Computed values

compound, case, theory, remark, result
"hydroxylated α-cristobalite SiO2(101) (single silanols, 4.9 OH/nm²)", "band of the rock of NH2 bonded to Hf (one mode per cell) at the reacting site after the step O-HfCl3* + NH3 → O-HfCl2(NH2)* + HCl (earlier: HfCl4 binds at O-H and loses Cl as HCl), computational cell 1.6 nm² in area", r2SCAN+rVV10, not checked against measurements; the product may have lower forms, "infrared intensity (per cell, field normal to the surface) 0.7 km/mol"
β-Si3N4(0001) with 6.0 NH2 and 6.0 NH per nm², "band of the bend of NH bonded to two Si (one mode per cell) at the reacting site after the step N-HfCl(NH2)2* + NH3 → N-Hf(NH2)3* + HCl (earlier: HfCl4 binds at N-H and loses Cl as HCl, then NH3 replaces the grafted group's Cl with NH2, releasing HCl (twice)), 1.5 nm² cell", r2SCAN+rVV10, not checked against measurements; the product may have lower forms, "infrared intensity (per cell, field normal to the surface) 1.6 km/mol"
amorphous InGaZnO4 with 6.9 OH per nm², "band of the umbrella of CH3 bonded to Sn (3 modes per cell) at the reacting site before the step O-SnMe3* + H2O → O-SnMe2(OH)* + CH4 (earlier: SnMe4 binds at O-H and loses Me as CH4), 1.2 nm² cell", r2SCAN+rVV10, "not checked against measurements; one small patch, and a learned potential made the glass", "infrared intensity (per cell, field normal to the surface) 3.4 km/mol"
otherwise H-terminated Si(110), "band of the bend of SiH bonded to Ge and two Si (2 modes per cell) beside the reacting site before the step SiH2Cl2(g) → SiH2Cl* + Cl* (at two bonded surface atoms (bare Ge and bare Ge)), computational cell 1.3 nm² in area", PBEsol, "not checked against measurements; rough, from few k-points", "infrared intensity (per cell, summed over both in-plane directions) 450 km/mol"
bare (0001)-oriented Ru, "band of the C-H stretch of CH3 bonded to N (the 3rd highest in wavenumber of 4 such; 3 modes per cell) at the reacting site after the step Ti(NMe2)4 → Ti(NMe2)3* + NMe2*, computational cell 1.0 nm² in area", PBEsol, not checked against measurements; the product may have lower forms, "infrared intensity (per cell, field normal to the surface) 0.3 km/mol"
"hydroxylated monoclinic HfO2(001), with 7.6 bridging OH per nm²", "band of the bend of OH bonded to two Hf (the 4th highest in wavenumber of 4 such; one mode per cell) at the reacting site after the step O-H* + MoO2Cl2 → O-MoO2Cl* + HCl, 1.1 nm² cell", r2SCAN+rVV10, not checked against measurements; the product may have lower forms, "infrared intensity (per cell, field normal to the surface) 18 km/mol"
OH-terminated α-Al2O3(0001) with 15.3 bridging OH nm⁻², "band of the bend of OH bonded to two Al (the 2nd highest in wavenumber of 3 such; one mode per cell) at the reacting site after the step O-H* + O-Hf(OH)3* → (O)2Hf(OH)2* + H2O (earlier: HfCl4 binds at O-H and loses Cl as HCl, then H2O replaces the grafted group's Cl with OH, releasing HCl (three times)), computational cell 1.4 nm² in area", PBEsol, "not checked against measurements; the product may have lower forms; rough, from few k-points", "infrared intensity (per cell, summed over both in-plane directions) 370 km/mol"